First-principles data

GaHfS (P4/nmm), neutral hafnium monovacancy, 24 atoms per supercell, pure elements as reference | optB88-vdW (remark: doubtful: it includes the strain energy of another functional's geometry) | E_f 3.54 eV
SnGe3Te4 (Pm), neutral tin on the tellurium site (site 4 of 4), 32 atoms per supercell, pure elements as reference | PET-OMat-S (machine-learned potential) (remark: doubtful: it includes the strain energy of another functional's geometry) | E_f 1.10 eV
SnSi3 (Pmmn), neutral Si-on-Sn antisite, 32-atom cell, Sn-rich | r2SCAN | E_f -0.27 eV
NbTaP2 (Pc), neutral phosphorus monovacancy (next to 1 Nb and 5 Ta), 32 atoms per supercell, pure elements as reference | r2SCAN+SOC (remark: doubtful: it includes the strain energy of another functional's geometry) | E_f 4.54 eV
TaW3S7Se (Cm), neutral S vacancy (site 2 of 7), 24-atom cell, from the pure elements | rVV10 | E_f 3.51 eV
PdTi2ZrO (I4/mcm), neutral zirconium on the palladium site, 30 atoms per supercell, pure elements as reference | r2SCAN | E_f 2.41 eV
PdCuLaSb2 (P4/nmm), neutral copper on the antimony site (4-fold site), 40 atoms per supercell, pure elements as reference | PBEsol | E_f 0.43 eV
Ga5Co6Ge (Cmmm), neutral cobalt monovacancy (next to 6 Co, 6 Ga and 2 Ge), 36 atoms per supercell, pure elements as reference | r2SCAN+rVV10 (remark: doubtful: it includes the strain energy of another functional's geometry) | E_f 0.28 eV
Al3GaAs4 (P3m1), neutral gallium on the arsenic site (site 7 of 8), 64 atoms per supercell, pure elements as reference | r2SCAN (remark: doubtful) | E_f 3.10 eV
Al4Ga2PdLa (P4/mmm), neutral gallium on the aluminum site, 32 atoms per supercell, pure elements as reference | PBEsol (remark: doubtful) | E_f 0.14 eV
Hg2Cd3S4Te (Imm2), neutral tellurium on the mercury site (next to 4 S), 30 atoms per supercell, pure elements as reference | HSE06 (remark: doubtful: it includes the strain energy of another functional's geometry) | E_f 2.52 eV
TlAsTe2 (R3m), neutral tellurium on the thallium site, 28 atoms per supercell, pure elements as reference | HSE06 (remark: doubtful: it includes the strain energy of another functional's geometry) | E_f 1.04 eV
GaZn3O4 (I-42m), neutral hydrogen interstitial defect, 32 atoms per supercell, pure elements as reference | r2SCAN+D4 | E_f 0.11 eV
GaInN2 (Amm2), neutral nitrogen monovacancy (site 3 of 5), 32 atoms per supercell, pure elements as reference | PET-OMat-S (machine-learned potential) | E_f 0.90 eV
Zn2SSe (P1), neutral sulfur monovacancy (site 3 of 3), 36 atoms per supercell, pure elements as reference | r2SCAN | E_f 4.10 eV
Nb4Ti2CN5 (P1), neutral niobium monovacancy (site 1 of 4), 36 atoms per supercell, pure elements as reference | SevenNet-l3i5 (machine-learned potential) | E_f 1.63 eV